First-principles data

cubic ordered Zn₀.₇₅Hg₀.₂₅S (P4̄3m, No. 215)
functional: LAK
remark: doubtful: it includes the strain energy of another functional's geometry
ΔH_mix relative to ZnS (F4̄3m) and HgS (F4̄3m): 21.58 meV/atom